DFT results

Task: estimate the DFT-r2SCAN result for Cs$_2$LiYF$_6$ [Fm$\bar{3}$m].
Answer: mass per unit volume 4.64 g/cm3, E$_{compound}$ − E$_{competing}$ phases 26 meV atom⁻¹ and E$_{coh}$ per atom 4.82 eV/atom